Simulation summary

Compound  Symmetry  Theory  net spin moment μ_S from a spin-orbit calculation [μB per formula unit]
La4SnGeN  Cmcm  r2SCAN  0.48
W4O4(PO4)5  Cc  r2SCAN+U  0.98
Zr9Re4P  P6_3/mmc  r2SCAN  0.63
Ba6Pd2Au  C2/m  r2SCAN+rVV10  0.47